DFT results

Hf3ZrC2Sn2 (space group P3m1), neutral C vacancy (next to 3 Hf and 3 Zr), 32-atom cell, from the pure elements / DFT-HSE06 (remark: doubtful: it includes the strain energy of another functional's geometry) / defect formation enthalpy ΔH_f: 3.35 eV
In7GaTe2Se6 (space group P3m1, #156), neutral gallium antisite on the selenium site (site 6 of 6), 48-atom host supercell, chemical potentials taken from the elemental phases / r²SCAN+D3(BJ) / defect formation enthalpy ΔH_f: 3.23 eV
LaThPt4Si4 (space group C2/m, #12), neutral oxygen in an interstitial position, 30-atom host supercell, chemical potentials taken from the elemental phases / BEEF-vdW (remark: doubtful: it includes the strain energy of another functional's geometry) / defect formation enthalpy ΔH_f: -2.33 eV
Ca3Cu8Ga3 (space group P-1, #2), neutral calcium vacancy (4-fold site), 28-atom host supercell, chemical potentials taken from the elemental phases / DFT-r2SCAN (remark: doubtful: it includes the strain energy of another functional's geometry) / defect formation enthalpy ΔH_f: 2.67 eV
TiW2Al5 (space group P4/mmm), neutral Ti vacancy, 32-atom cell, from the pure elements / N12 (remark: doubtful: it includes the strain energy of another functional's geometry) / defect formation enthalpy ΔH_f: 1.72 eV
ZrNi5Al4 (space group P4/mmm, #123), neutral nickel vacancy (site 2 of 3), 40-atom host supercell, chemical potentials taken from the elemental phases / PET-OMat-S (machine-learned potential) / defect formation enthalpy ΔH_f: 1.54 eV
TaMoS4 (space group P1, #1), neutral sulfur vacancy (site 4 of 4), 36-atom host supercell, chemical potentials taken from the elemental phases / rVV10 / defect formation enthalpy ΔH_f: 2.87 eV
Nb5Mo3 (space group P4/mmm, #123), neutral carbon in an interstitial position, niobium-rich, 32 atoms/cell / SevenNet-0 (machine-learned potential) / defect formation enthalpy ΔH_f: -0.51 eV